At the DFT (r2SCAN) level, Mn2VAl (P4/mmm) shows a 3d-projected electron count per Mn site in the occupied bands of 5.7, a Mn 3d-band center vs. EF (occupied states) of -2.89 eV, a 3d-projected electron count per V site in the occupied bands of 3.9, a V 3d-band center vs. EF (occupied states) of -2.13 eV, a 3p-projected electron count per Al site in the occupied bands of 2.8 and an Al 3p-band center vs. EF (occupied states) of -3.46 eV. At the DFT (r2SCAN) level, BaAu₆Si (barium gold silicide) (R3̄m, #166) shows a 5p-projected electron count per Ba site in the occupied bands of 6.0, a Ba 5p-band center vs. EF (occupied states) of -13.61 eV, a 5d-projected electron count per Au site in the occupied bands of 9.7, an Au 5d-band center vs. EF (occupied states) of -4.38 eV, a 3p-projected electron count per Si site in the occupied bands of 3.1 and a Si 3p-band center vs. EF (occupied states) of -4.24 eV. At the DFT (r2SCAN) level, the Ag-Ga compound Ag₅Ga (C2/m, #12) shows a 4d-projected electron count per Ag site in the occupied bands of 9.8, an Ag 4d-band center vs. EF (occupied states) of -4.97 eV, a 4s-projected electron count per Ga site in the occupied bands of 1.5, a Ga 4s-band center vs. EF (occupied states) of -6.35 eV, a 4p-projected electron count per Ga site in the occupied bands of 2.7 and a Ga 4p-band center vs. EF (occupied states) of -3.25 eV. At the DFT (r2SCAN) level, Mn₄AlSnC₂ (manganese aluminum tin carbide) (P6̄m2, #187) shows a 5p-projected electron count per Sn site in the occupied bands of 2.9, a Sn 5p-band center vs. EF (occupied states) of -4.68 eV, a 2p-projected electron count per C site in the occupied bands of 3.4 and a C 2p-band center vs. EF (occupied states) of -5.42 eV. According to DFT (r2SCAN), the Ag-Zn-Sn compound Ag₃ZnSn (P2₁/m, #11) has a 4d-projected electron count per Ag site in the occupied bands of 9.8, an Ag 4d-band center vs. EF (occupied states) of -5.08 eV, a 3d-projected electron count per Zn site in the occupied bands of 10, a Zn 3d-band center vs. EF (occupied states) of -7.73 eV, a 5s-projected electron count per Sn site in the occupied bands of 1.7 and a Sn 5s-band center vs. EF (occupied states) of -7.16 eV. According to r²SCAN+rVV10, C₁₄H₁₇IO₃ (P1̄, #2) has a 2p-projected electron count per C site in the occupied bands of 2.8, an occupied C 2p band centre relative to the VBM of -4.70 eV, a 1s-projected electron count per H site in the occupied bands of 0.7, an occupied H 1s band centre relative to the VBM of -4.98 eV, a 2p-projected electron count per O site in the occupied bands of 4.3 and an occupied O 2p band centre relative to the VBM of -4.22 eV. According to DFT (r2SCAN), La3Co2Ge4 (C2/m) has a 4s-projected electron count per Ge site in the occupied bands of 1.4, a Ge 4s-band center vs. EF (occupied states) of -8.57 eV, a 4p-projected electron count per Ge site in the occupied bands of 2.9 and a Ge 4p-band center vs. EF (occupied states) of -2.60 eV. According to DFT (r2SCAN), Y₅Si₄ (yttrium silicide) (P4₁2₁2, #92) has a 4d-projected electron count per Y site in the occupied bands of 2.1, an Y 4d-band center vs. EF (occupied states) of -2.13 eV, a 3p-projected electron count per Si site in the occupied bands of 3.1 and a Si 3p-band center vs. EF (occupied states) of -2.49 eV.